Computed values

When ZrF4* + AlI2* → AlFI2* + ZrF3* on the Al-terminated (110) surface of D0₂₃ ZrAl3 is calculated with rev-vdW-DF2, the Zr-F distance in the transition state (breaking bond) is 3.41 Å, the F-Al distance in the transition state (forming bond) is 1.86 Å, the magnitude of the transition state's imaginary frequency (rigid slab) is 14 cm-1, the net Bader charge on the adsorbate in the transition state is -1.38 e and the zero-point correction to the forward barrier is -0.01 eV.